DFT results

| crystal | symmetry | system | functional | remark | result |
|---|---|---|---|---|---|
| β-Si3N4 | P6_3/m | Re_Si, charge 0, spin 1/2, about Cs symmetry, nucleus: Si with 4 N at 1.72 to 1.73 Å, 5.28 Å from the atom with the most spin, mean of 2 alike | HSE | the isotropic part lacks core polarization | isotropic part of the ²⁹Si hyperfine tensor -2.51 MHz; anisotropic part b of the silicon-29 hyperfine interaction (where A∥ = a + 2b) -0.29 MHz |
| F⁻-induced Si–O bond scission in the SiGe model cluster SiH2(GeH3)-OH in water | - | 3 further explicit waters, etchant at 1 mol/L, associative path | ωB97M-V/SMD//B3LYP-D4 | this method missed its lab check; the change with temperature is unreliable; rough, as its top isn't a saddle | maximum Gibbs energy rise from the reactants or any minimum to a later transition state at 80 °C 92.6 kJ mol⁻¹; log10 of the Eyring rate constant per bond (s⁻¹) at 80 °C and 1 M etchant -0.8 |
| baddeleyite-type HfO2 | - | W_Hf–Zr_Hf complex, charge 0, spin 1, about C1 symmetry, nucleus: Zr with 7 O at 2.04 to 2.27 Å, part of the defect, 3.91 Å from the atom with the most spin | PBEsol on HSE06 geometries | hardly checked against measurements for such a metal; the isotropic part is numerically unsure by about 3 MHz; the isotropic part lacks core polarization | a_iso(⁹¹Zr) 1.60 MHz |
| In-Zn-O in the amorphous phase (In:Zn at. ratio 1:1) | - | In atom (bonded to 4 O; to 6 O without the defect; 1.88 Å from the defect) at an O vacancy with one H 2.2 Å away (charge -1; as H on metal; the missing O was bonded to 2 In and 1 Zn; the metals nearest to the vacant site are Zn at 1.7 Å, In at 1.7 Å, In at 1.9 Å, Zn at 3.1 Å and Zn at 3.5 Å) | LAK on r²SCAN geometries | such values missed their lab check, which had only other elements; a learned potential made the glass; it may ionize in a larger cell; metals trap two of the electrons, and in HSE06 such forms are almost never as stable as charge +1 | ¹¹⁵In NQCC (C_Q) 243 MHz |
| dissociation of adsorbed CH3C(CH)N into adsorbed CH2C(CH)N and H on the Co/Si-terminated CoSi2(110) surface | - | - | harmonic transition-state theory on optB88-vdW//rev-vdW-DF2 | the same calculation in rev-vdW-DF2 missed its lab check on barriers | log₁₀ of the forward rate constant k_f (s⁻¹) at 200 °C 3.3; log₁₀ of the forward rate constant k_f (s⁻¹) at 300 °C 4.9; log₁₀ of the forward rate constant k_f (s⁻¹) at 400 °C 6.0; log10 k_b (s⁻¹ per site, unit coverages) at 300 °C 5.8 |
| diamond-cubic Ge | Fd-3m | Mn on Ge's site, at the measured lattice, charge -1, spin 2, about Cs symmetry, nucleus: Mn with 4 Ge at 2.46 to 2.50 Å, part of the defect and with the most spin | DD-PBE0 on HSE06 geometries | - | Voronoi spin population of the atom 4.135 electrons |
| Ni2Al3 | P-3m1 | Ge on Ni's site | r²SCAN | not checked against measurements | defect formation energy of dissolved Ge, chemical potentials fixed by bulk Ge and bulk Ni 2.05 eV |
| aqueous-phase hydrolysis of the Si-O linkage by H3O⁺ in the Si(OH)2F-OSi(OH)3 cluster representing SiO2 | - | 1 further explicit water, etchant at 1 mol/L, associative path | ωB97M-V/C-PCM//B3LYP-D4 | this method missed its lab check; no saddle was found, so a constrained structure stands in for it; in ωB97M-V/SMD it lies below a neighboring minimum, so is no barrier from that side; with so few waters the separated reactants lie too high, so the etchant seems too reactive | ΔG_TS4 relative to the sum of the isolated reactants (Si-O scission, T = 25 °C) 85.2 kJ mol⁻¹ |